First-principles data

Crystal	Symmetry	Theory	C_abs/V of a small sphere in water (400–700 nm) [μm²/μm³]	C_abs/V of a small sphere in water (700–1350 nm) [μm²/μm³]
WNiP	#189	r2SCAN	11	4.4
Y3HfRu4	#166	r2SCAN	17	8.6